First-principles data

N2_ads on molybdenum (110) by rev-vdW-DF2 → shortest interfacial N–Mo bond, adsorbate N to surface Mo 2.06 Å, N–N bond distance in the adsorbate 1.31 Å